| Crystal | Symmetry | Case | Method | Remark | Result |
|---|---|---|---|---|---|
| Pt₂Te₃ | C2/m | bismuth at the platinum position (next to 6 Te), on 1 of 12 sublattice sites | HSE | - | density of states within about 0.4 eV of the Fermi energy 0.297 states/eV per atom |
| NbIr | P4/mmm | - | r²SCAN | - | density of states within about 0.4 eV of the Fermi energy 0.789 states/eV per atom |
| MnRh₃Zn₄ | P4/mmm | neutral manganese on the zinc site (next to 8 Rh and 6 Zn), calculated in a cell of 32 atoms | r2SCAN+rVV10 | - | density of states within about 0.4 eV of the Fermi energy 0.469 states/eV per atom; electron spin polarization in an energy window around E_F -2.01 %; total spin magnetic moment of the cell 20.04 μB; largest single-site spin moment (m_max) 3.920 μB |
| YCu₃P₂ | P-1 | neutral copper self-interstitial, calculated in a cell of 24 atoms | WC | - | density of states within about 0.4 eV of the Fermi energy 0.248 states/eV per atom |
| CaMgCu₂P₂ | P-3m1 | - | r²SCAN | - | density of states within about 0.4 eV of the Fermi energy 0.081 states/eV per atom |
| TaSn2 | P3112 | Bi substituting for Sn, 1 in 18 | r2SCAN+SOC | - | density of states within about 0.4 eV of the Fermi energy 0.402 states/eV per atom |
| ScGeSe | P4/nmm | Y substituting for Sc, 12.5% Y | r2SCAN+SOC | doubtful | density of states within about 0.4 eV of the Fermi energy 0.336 states/eV per atom |
| AgSn2Sb3 | Cc | neutral Ag-on-Sn antisite (site 2 of 2), 36-atom cell | r²SCAN | - | density of states within about 0.4 eV of the Fermi energy 0.270 states/eV per atom |
| Nb₆WRh | I4/mmm | nickel at the rhodium position, on 1 of 4 sublattice sites | HSE | - | density of states within about 0.4 eV of the Fermi energy 0.614 states/eV per atom |
| ScZnGa₅ | P4/mmm | - | HSEsol | - | density of states within about 0.4 eV of the Fermi energy 0.296 states/eV per atom |
| Ti₄V₃C₂N₅ | P-1 | neutral missing vanadium atom (next to 2 C and 4 N), calculated in a cell of 28 atoms | GGA-PBEsol | - | density of states within about 0.4 eV of the Fermi energy 0.388 states/eV per atom |
| Zr₂TiN₂ | C2/m | neutral missing zirconium atom (4-fold site), calculated in a cell of 30 atoms | r²SCAN | - | density of states within about 0.4 eV of the Fermi energy 0.435 states/eV per atom |
| W₅MoN₆ | P3m1 | neutral missing tungsten atom (site 5 of 5), calculated in a cell of 48 atoms | HSE | - | density of states within about 0.4 eV of the Fermi energy 0.484 states/eV per atom |
| ordered Ta₀.₅Nb₀.₅As₀.₅P₀.₅ | P1 | neutral phosphorus on the arsenic site (next to 2 Nb and 4 Ta), calculated in a cell of 24 atoms | r²SCAN | - | density of states within about 0.4 eV of the Fermi energy 0.198 states/eV per atom |
| Zr₄ZnN₃ | P6₃/mmc | - | r²SCAN | - | density of states within about 0.4 eV of the Fermi energy 0.380 states/eV per atom |
| ZrTa4C3 | P63/mmc | - | HSE | - | density of states within about 0.4 eV of the Fermi energy 0.332 states/eV per atom |
| Si₈C₇Ge | Amm2 | neutral germanium on the silicon site (site 1 of 4), calculated in a cell of 32 atoms | GGA-PBEsol | - | density of states within about 0.4 eV of the Fermi energy 0.039 states/eV per atom |
| Hf3ZrC3N | Cm | neutral N vacancy (next to 3 Hf and 3 Zr), 48-atom cell | BLYP | - | density of states within about 0.4 eV of the Fermi energy 0.167 states/eV per atom |
| nickel sulphide | P4₂/mmc | - | LDA | - | density of states within about 0.4 eV of the Fermi energy 0.649 states/eV per atom |
| Hf₆CoIn₂ | P-62m | - | BEEF-vdW | - | density of states within about 0.4 eV of the Fermi energy 1.036 states/eV per atom |
| W₂AgCuAl₈ | P312 | - | HSE | - | density of states within about 0.4 eV of the Fermi energy 0.405 states/eV per atom |
| TiMo2Al8 | Cm | Mg substituting for Ti, 1 in 5 | GGA-PBEsol | - | density of states within about 0.4 eV of the Fermi energy 0.417 states/eV per atom |
| TaPt₆Ga | P4/mmm | - | HSE | - | density of states within about 0.4 eV of the Fermi energy 0.179 states/eV per atom |
| Pd₉Te₁₆N₂ | R3m | distant pair | r²SCAN | - | density of states within about 0.4 eV of the Fermi energy 0.509 states/eV per atom; binding energy E_b of the defect pair (negative for attraction) -0.101 eV |